First-principles data

| crystal | symmetry | case | method | remark | result |
|---|---|---|---|---|---|
| CuMnRhSe4 | No. 74 | - | hybrid DFT (HSE06) | not the ground state | DOS within ~0.4 eV of EF 0.253 states/eV per atom; spin polarization near the Fermi level 70.01 %; maximum local spin moment 3.900 Bohr magnetons |
| La3RuIn | No. 161 | point defect Ag_{In}, 1 in 6 | MS1 | - | DOS within ~0.4 eV of EF 0.805 states/eV per atom |
| Co3Cu4Al7 | P4/mmm | - | hybrid DFT (HSE06) | - | DOS within ~0.4 eV of EF 0.177 states/eV per atom; spin polarization near the Fermi level 2.42 %; maximum local spin moment 1.151 Bohr magnetons |
| LaMn12 | No. 139 | - | DFT (PBEsol) | doubtful | DOS within ~0.4 eV of EF 1.373 states/eV per atom; spin polarization near the Fermi level -3.75 %; maximum local spin moment 1.249 Bohr magnetons |